DFT results

r2SCAN ΔSCF on r2SCAN+rVV10 geometries gives a surface Al atom (bonded to 3 O, and to I of the adsorbate; 0.8 Å above the adsorbate-free surface's top heavy atom; one of 3 alike) beside reacted SiI4 (split into I3Si (on Al and O) and I (on Al)) on pristine α-Al2O3(0001) (coverage = 0.73/nm2) (remark: its lab check passed, but had no case like this; other products may be lower) an Al 2p3/2 core-level shift with respect to the substrate line of 0.15 eV, an initial-state Al 2p3/2 chemical shift referenced to the substrate signal of 0.18 eV and an Al 2p3/2 final-state shift vs. the substrate line of -0.03 eV.